Calculated properties

PBEsol gives ordered Hf0.5Ti2.5C (Pm, no. 6) (remark: doubtful) a ⟨d_NN⟩ (Hf site, 2-fold coordination) of 2.226 angstrom.